[HSE06 (partly with r2SCAN force constants) + T-matrix and Boltzmann transport] cassiterite (SnO2), point defect Co_{Sn}, neutral, 1 unpaired electron, 1e20 defects/cm³, 300 K, relaxation-time approximation (remark: the same calculation in r2SCAN missed its lab check; leaves out scattering by the defect's spin or reorientation): frequency below which phonons contribute 50% of κL = 2.7 THz, phonon MFP at 50% thermal conductivity accumulation = 90 nm
[PBEsol (partly with r2SCAN force constants) + T-matrix and Boltzmann transport] AlN, point defect As_{Al}, charge -1, 1 unpaired electron, no free-carrier scattering, 1e20 defects/cm³, 300 K, relaxation-time approximation (remark: the same calculation in r2SCAN missed its lab check on dopants that give free carriers; the defect's scattering is probably a little low; leaves out scattering by the defect's spin or reorientation; from a small supercell, whose images affect the defect strongly): frequency below which phonons contribute 50% of κL = 5.1 THz, phonon MFP at 50% thermal conductivity accumulation = 53 nm
[PBEsol (partly with r2SCAN force constants) + T-matrix and Boltzmann transport] ZnInGaO4 (R3m), Sr on In's site, ordered model, charge -1, no free-carrier scattering, 1e20 defects/cm³, 300 K, relaxation-time approximation (remark: the same calculation in r2SCAN missed its lab check on dopants that give free carriers; the defect's scattering is probably a little low; the real, disordered material conducts heat much less well): frequency below which phonons contribute 50% of κL = 1.6 THz, phonon MFP at 50% thermal conductivity accumulation = 170 nm
[r2SCAN + T-matrix and Boltzmann transport] C (Fd-3m), interstitial Ni, charge +1, 1 unpaired electron, no free-carrier scattering, 1e20 defects/cm³, 300 K, relaxation-time approximation (remark: this method missed its lab check on dopants that give free carriers; leaves out scattering by the defect's spin or reorientation; may not be converged in the phonon mesh; rough, as its electronic state depends on the k-points; rough, as an atom is too loosely held to be harmonic): frequency below which phonons contribute 50% of κL = 8.3 THz, phonon MFP at 50% thermal conductivity accumulation = 120 nm
[r2SCAN + T-matrix and Boltzmann transport] diamond cubic Si (Fd-3m), Te on Si's site, neutral, 1e20 defects/cm³, 300 K, relaxation-time approximation (remark: this method missed its lab check; rough, as its electronic state depends on the k-points; sensitive to a small gap between the defect's levels): frequency below which phonons contribute 50% of κL = 1.5 THz, phonon MFP at 50% thermal conductivity accumulation = 700 nm
[PBEsol (partly with r2SCAN force constants) + T-matrix and Boltzmann transport] monoclinic Ga2O3, point defect K_{Ga}, octahedral Ga site, charge -2, no free-carrier scattering, 1e20 defects/cm³, 300 K, relaxation-time approximation (remark: the same calculation in r2SCAN missed its lab check on dopants that give free carriers; the defect's scattering is probably a little low): frequency below which phonons contribute 50% of κL = 2.0 THz, phonon MFP at 50% thermal conductivity accumulation = 67 nm
[PBEsol (partly with r2SCAN force constants) + T-matrix and Boltzmann transport] bromellite (BeO), point defect B_{O}, charge -3, no free-carrier scattering, 1e20 defects/cm³, 300 K, relaxation-time approximation (remark: the same calculation in r2SCAN missed its lab check on dopants that give free carriers; the defect's scattering is probably a little low): frequency below which phonons contribute 50% of κL = 5.4 THz, phonon MFP at 50% thermal conductivity accumulation = 120 nm
[HSE06 (partly with r2SCAN force constants) + T-matrix and Boltzmann transport] GaP, point defect Ru_{Ga}, charge +1, no free-carrier scattering, 1e20 defects/cm³, 300 K, relaxation-time approximation (remark: the same calculation in r2SCAN missed its lab check on dopants that give free carriers; the defect's scattering is probably a little low; from a small supercell, whose images affect the defect strongly): frequency below which phonons contribute 50% of κL = 1.9 THz, phonon MFP at 50% thermal conductivity accumulation = 830 nm